Calculated properties

Pd3 Th1 (Pm-3m, no. 221), (1 1 1) slab, sites: 2 by RPA, on RPBE's structures → adsorption energy ΔE_ads of H at the random-phase approximation (RPA) level -0.51 eV, CO adsorption energy E_ads calculated within the random-phase approximation (RPA) -0.51 eV, RPA adsorption energy of H relative to that of CO 0.01 eV
O9 Si4 Tl2 (P63/m, no. 176) by r2SCAN → volumetric mass density 5.89 g/cc, signed distance to the hull of all other phases (positive above) 43 meV atom⁻¹, cohesive energy per atom 5.79 eV per atom
ordered Zr0.8Ti0.2C (R-3m, no. 166) by r2SCAN → G-modulus 171 GPa, elastic modulus 412 GPa
Ga2 Si1 Zr1 (Cmcm, no. 63), (1 5 1) slab by r2SCAN → specific surface energy 1.10 J m-2
Tl1 Zr1 (Cmcm, no. 63) by r2SCAN → volumetric mass density 10.49 g/cc, cohesive energy per atom 3.93 eV per atom, DOS at the Fermi level 0.787 per eV per atom
Fe2 Ga1 Mn1 (P4/mmm, no. 123) by r2SCAN → average surface energy γ_avg of the Wulff particle 1.93 J m-2, dominant facet family's share of the equilibrium crystal shape (ECS) area 47 %, flatness of the equilibrium crystal shape 1, elongation of the equilibrium crystal shape 1.03, Wulff crystal sphericity 0.96, 5 nm particle formation energy 0.080 eV per atom
Mg3Si2O5(OH)4 (P31m) by HSE06 → net spin moment 0.00 μB per atom
Cr1 O12 Sc7 (C2/c, no. 15) by HSE06 → theoretical lowest direct bandgap 4.58 eV, volumetric mass density 4.00 g/cc, signed distance to the hull of all other phases (positive above) 12 meV atom⁻¹
Al6 As16 Be5 Ge5 (P-4, no. 81) by HSE06 → net spin moment 0.00 μB per atom
Ba2 F2 Hg1 Li1 P1 S1 (P2221, no. 17), (1 2 1) slab by r2SCAN (remark: may be polar) → specific surface energy 0.54 J m-2
Hf1 O4 Sn1 (Cmmm, no. 65), H interstitial defect by derived from HSE06, and from the study of a defect (r²SCAN, against HSE06's band edges, with one trapped carrier's self-interaction removed), and from the study of a defect (r²SCAN, against HSE06's band edges) → ΔEf(H⁺) for EF at the donor level of hydrogen 2.21 eV
brownmillerite Sr2In2O5 by HSE06 → theoretical lowest direct bandgap 2.31 eV, theoretical fundamental gap including spin–orbit effects 2.30 eV
Mn3Hf(SeO3)8 (P-1) by HSE06 → volumetric mass density 4.05 g/cc, signed distance to the hull of all other phases (positive above) 9 meV atom⁻¹
K6 O28 Ta5 V5 (Cm, no. 8) by r2SCAN → volumetric mass density 5.05 g/cc, signed distance to the hull of all other phases (positive above) 25 meV atom⁻¹, cohesive energy per atom 6.11 eV per atom
Cd1 Co1 S2 (Pna21, no. 33) by HSE06 → theoretical lowest direct bandgap 3.24 eV, theoretical fundamental gap including spin–orbit effects 3.04 eV
Al1 O2 Rh1 (R-3m, no. 166) by r2SCAN (remark: the magnetic order is undecided) → net spin moment 0.10 μB per atom
Al7 Ga2 Mn8 Sn1 (Cmcm, no. 63) by r2SCAN → flatness of the equilibrium crystal shape 5.56, dominant facet family's share of the equilibrium crystal shape (ECS) area 76 %, average surface energy γ_avg of the Wulff particle 0.54 J m-2
Ba2 In1 O6 Pa1 (R-3, no. 148), (01-15) slab by r2SCAN → specific surface energy 1.17 J m-2
PbMg23N16 (P1) by r²SCANh → ΔHf -0.81 eV per atom
Lu4 O12 Sn3 (P-1, no. 2) by HSE06 → V/N 12.6 Å^3/atom
Ag2 Cd1 S1 Sn1 Te3 (Cm, no. 8) by r²SCAN+rVV10 → volumetric mass density 5.83 g/cc, signed distance to the hull of all other phases (positive above) 53 meV atom⁻¹, cohesive energy per atom 2.98 eV per atom
thallous telluride (P-3m1, no. 164), (0001) slab by r²SCAN+rVV10 → specific surface energy 0.25 J m-2
In20 Nb7 Zr1 (Pmm2, no. 25) by r2SCAN → net spin moment 0.00 μB per atom
Cr1 Ga1 O5 Si1 (Pnma, no. 62) by r2SCAN → V/N 11.2 Å^3/atom
Al1 Li1 Rh2 (Fm-3m, no. 225), (2 1 0) slab by r2SCAN → work function 4.00 eV
ZnIn2SnN4 (Pmn21) by HSE06 → theoretical lowest direct bandgap 1.01 eV, theoretical fundamental gap including spin–orbit effects 1.01 eV
Cs1 Li17 Nb18 O36 (P-3, no. 147) by r2SCAN → G-modulus 89 GPa, elastic modulus 218 GPa
Bi1 Pt1 Sb1 (P213, no. 198) by r2SCAN → net spin moment 0.00 μB per atom
Bi2 In4 Pb1 Te1 (P4mm, no. 99) by r²SCAN+rVV10 → exfoliation energy 34.4 meV Å⁻², exfoliation energy per unit area without the van der Waals term 18.6 meV Å⁻²
O10 Rh5 Tl2 (P21/m, no. 11) by r2SCAN → G-modulus 26 GPa, elastic modulus 69 GPa
dicalcium ruthenate (Pbca, no. 61) by r2SCAN → theoretical energy band gap 0.56 eV
Al13 Pd7 (Cm, no. 8) by r2SCAN → V/N 16.1 Å^3/atom